DFT results

(010) Ga2Sr3P4 surface (space group #15) | r2SCAN+rVV10 | surface energy: 0.72 J/m²
(103) ordered Mg0.75Zn0.25Te surface (space group #121) | r2SCAN meta-GGA | surface energy: 0.46 J/m²
ZnCdMg2S4 (space group #121), neutral missing Zn atom | r2SCAN+rVV10 | change of the net moment by a vacancy: 0.00 μB
hexagonal Mn5Si3 (space group #193), transition: Curie | r2SCAN meta-GGA | energy of disordered spins above the order: 141 meV per spin | share of their size that disordered spins keep: 97 % | change of pressure as the spins disorder: 0.4 GPa
Mg4Mn5Te3O18 (space group P-1), (1-12) surface | r2SCAN+U | surface energy: 1.17 J/m²
(11-1) Au4CdGe2S7 surface (space group #9) | r2SCAN meta-GGA | surface energy: 0.16 J/m²
AgCdGaTe3 (space group Cm) | r2SCANh | magnetic moment: 0.00 μB per atom
In4Au6K (space group #174) | r2SCAN+rVV10 | volume: 21.7 Å³ per atom